First-principles data

r²SCAN+SOC predicts that the neutral point defect Sb_{Cu} in PdCu4Sb (F-43m) (relative to the pure elements, supercell of 24 atoms) has a defect formation enthalpy ΔHf of 0.55 eV. PBEsol predicts that the neutral point defect V_{Cr} (next to 3 Cr, 5 Mo and 6 W) in WMoCr (P3m1) (36-atom host supercell) has a density of states within about 0.4 eV of the Fermi energy of 0.642 states/eV per atom. HSE06 gives the point defect Lu_{Ba} (site 2 of 2) in Ba4NiSbO8 (P2/m) (1/8 substitution) (remark: doubtful: it includes the strain energy of another functional's geometry) a ΔE_sub of -1.75 eV. r2SCAN predicts that the neutral point defect V_{Ag} in CaYAgS3 (P2_1/m) (relative to the pure elements, supercell of 24 atoms) has a defect formation enthalpy ΔHf of 0.74 eV. r²SCAN+rVV10 predicts that the neutral point defect S_{Mo} (next to 2 S and 4 Se) in WMo3S3Se5 (Cm) (relative to the pure elements, supercell of 24 atoms) (remark: doubtful: it includes the strain energy of another functional's geometry) has a defect formation enthalpy ΔHf of 5.61 eV. rVV10 predicts that Zr2Sn3S7Se3 (Cm) has a wavenumber of the lowest-lying optical phonon at the Brillouin zone centre (negative if imaginary) of 40.66 cm⁻¹. r²SCAN+rVV10 gives the point defect Ni_{Zn} in LiNbO3-type zinc metagermanate (1/8 substitution) a net spin magnetisation per cell of 2 Bohr magnetons and a maximum local spin moment of 1.666 Bohr magnetons. PBEsol predicts that NbPt6Ni2 (C2/m) has a cell volume per atom of 14.2 Å3/atom. optB88-vdW gives the (311) surface of RuRh3 (Pm-3m) (9.1 Å film) a vacuum work function of 4.92 eV. PBEsol predicts that Cs2MnCl4Br2 (I4/mmm) has a conduction-band effective mass of 0.85 m0. PET-OMat-S (machine-learned potential) gives Sr5Ca3Ni4 (P1) an E_f of -0.07 eV per atom. LDA gives CaSn2Bi2 (Cmcm) a calculated band gap of 0.00 eV. HSE06 gives the neutral point defect V_{B} (6-fold site) in IrB3 (P6_3/mmc) (32-atom host supercell) a density of states within about 0.4 eV of the Fermi energy of 0.253 states/eV per atom. rVV10 predicts that a neutral Mo interstitial in TaMo3S7Te (P3m1) (36-atom cell, from the pure elements) has a defect formation enthalpy ΔHf of 2.77 eV. r2SCAN gives a (100)-oriented FePt2Ni8 surface (C2/m) (12.3-Å-thick slab) a vacuum work function of 4.82 eV. r2SCAN predicts that Y substituting for Zr (next to 4 Co and 3 Ni) in Zr4CoNi3 (Pmm2) (1 in 16) has an a-axis length of 3.273 Å, a lattice parameter b of 4.080 Å, a length of lattice vector c of 9.922 Å, a ⟨d⟩ from the doped site to its 7 NNs of 2.799 Å and a ΔV_atom/V_atom of 1.090 %. r2SCAN predicts that TiNb2Ni3Cu3Al3 (Imm2) has a density of 7.086 g/cm3, an average nearest-neighbor distance of 2.551 Å, an a-axis length of 4.215 Å, a lattice parameter b of 12.67 Å, a length of lattice vector c of 5.979 Å and an average distance from Ti to its 8 nearest neighbors of 2.546 Å. r2SCAN gives a (010)-oriented Ca2ScBiO6 surface (P2_1/c) (8.6-Å-thick slab) a calculated lowest direct band-gap energy E_dir of 1.475 eV. PBEsol gives a (010)-oriented In2AlSb3 surface (Imm2) (20.3-Å-thick slab) an electron affinity (EA) of 3.95 eV. HSE06 gives a (001)-oriented CsAuSe3 surface (C2/c) (14.1-Å-thick slab) a calculated lowest direct band-gap energy E_dir of 2.467 eV. HSE06 predicts that a (010)-oriented Li5NBr2 surface (Immm) (12.0-Å-thick slab) has an electron affinity (EA) of 1.59 eV. PBEsol gives the (001) surface of RhNi5Cu6 (P2/m) (6.1 Å film) a calculated band gap of 0.00 eV. r2SCAN gives a neutral Ti vacancy (site 1 of 2) in NbWTi2O8 (Cmm2) (24-atom cell, from the pure elements) a defect formation enthalpy ΔHf of 3.53 eV. LDA predicts that a (100)-oriented RbAgGaF6 surface (C2) (11.5-Å-thick slab) has an ionization potential (IP) of 7.62 eV. r2SCAN predicts that the (0001) surface of TiAu3Zn3 (R-3) (12.0 Å film) (remark: doubtful) has a surface formation energy of 1.24 J/m^2. PBEsol predicts that Al4N2PAs (R3m) has a density of states within about 0.4 eV of the Fermi energy of 0.125 states/eV per atom. r2SCAN gives a (11-20)-oriented Co2Ag3Cu surface (P3m1) (8.1-Å-thick slab) a density of states within about 0.2 eV of the Fermi energy of 0.465 states/eV per atom, a spin polarisation in the vicinity of the Fermi level of -22.05 % and a maximum local spin moment of 2.063 Bohr magnetons. PBEsol predicts that the point defect W_{Zn} (site 2 of 3) in Zn3Mo2O9 (P2_1/m) (1/6 substitution) (remark: doubtful: the moment doesn't fit the electron count, so bands are partly filled on this k-mesh) has a net spin magnetisation per cell of 1.333 Bohr magnetons and a maximum local spin moment of 0.659 Bohr magnetons. vdW-DF3-opt1 predicts that the point defect Ta_{W} in WZnAl2 (I-4m2) (1/9 substitution) has a ΔE_sub of -0.27 eV. r2SCAN gives Ca3Ga2O6 (I4/mmm) a cell volume per atom of 12.2 Å3/atom. HSE06 gives a (110)-oriented Cs2InCrI6 surface (Fm-3m) (16.6-Å-thick slab) (remark: not the ground state) a maximum local spin moment of 3.376 Bohr magnetons. BEEF-vdW gives Sn substituting for Ga (next to 8 Ga and 4 Hf) in HfZrGa6 (P4/mmm) (1 in 24) a density of states within about 0.4 eV of the Fermi energy of 0.444 states/eV per atom.